Computed values

Within rVV10, Te substituting for I (next to 1 Li and 2 Sc) in LiScI4 in C2/m (1 in 24) is found to have a substitutional energy of 2.03 eV.
A free-standing 2D crystal of NbMoS₃Se in Cm (2 layers) was studied in LDA, where its magnetization M equals 0.00 μB per atom.
O_As in NiAs-type AlAs in P6₃/mmc (1 in 18) was studied in r²SCAN, where its a-axis length equals 3.725 Å, its lattice parameter c equals 5.990 Å and its volume change per atom equals -0.492 %.
Within r²SCAN, Ga_Sn in La-Ir-Pt-Sn compound La₃Ir₂PtSn₃ in P31m (1 in 9) is found to have a DOS near E_F (about ±0.4 eV) of 0.497 states/eV per atom.
cesium rubidium indium bromide (CsRbInBr₅) in Pmmm was studied in PBEsol+D3, where its bulk modulus B equals 17 GPa.
A neutral Ge vacancy in ScZn2Ge in P4/mmm (32-atom cell) was studied in LDA, where its DOS near E_F (about ±0.4 eV) equals 0.400 states/eV per atom.
Vac_In (q = 0) (site 2 of 2) in Li₂In₂SiS₆ in Cc (44-atom cell) was studied in HSE, where its computed widest gap in the density of states around E_F equals 1.915 eV, its computed energy gap between occupied and unoccupied states equals 1.019 eV, its net spin magnetisation per cell equals 1 μB and its largest single-site spin moment (m_max) equals 0.500 μB. In experiments on undoped Li2In2SiS6 (Cc), the band gap is 3.61 eV.
BaFeO₆I in P312 was studied in HSE (remark: not the ground state), where its magnetization M equals 0.56 μB per atom.